Calculated properties

ωB97M-V//ωB97X-D3(BJ) run on gas-phase ion-pair formation e⁻ + MoO2Cl2(OMe2) → MoO2Cl2⁻ + Me2O⁺ + e⁻ (remark: not checked against measurements) finished: thermodynamic threshold (T = 0 K) = 7.43 eV
r2SCAN with semicore states run on InGaZnO4 (amorphous, low density, 5.24 g/cm³), In atom (bonded to 6 O at 2.05 to 2.42 Å), defect-free, quenched sample 5 (remark: such values missed their lab check, which had only other elements; a learned potential made the glass) finished: QCC C_Q for In-115 = -294 MHz